We ran r2SCAN on the cesium manganese rhodium hydride Cs2MnRhH6 (space group P-3m1) and found that its 5p-projected electron count per Cs site in the occupied bands is 6.0, its centre of gravity of the occupied Cs 5p states with respect to the Fermi energy is -10.71 eV, its 3d-projected electron count per Mn site in the occupied bands is 5.4, its centre of gravity of the occupied Mn 3d states with respect to the Fermi energy is -4.31 eV, its 4d-projected electron count per Rh site in the occupied bands is 8.4 and its centre of gravity of the occupied Rh 4d states with respect to the Fermi energy is -4.08 eV.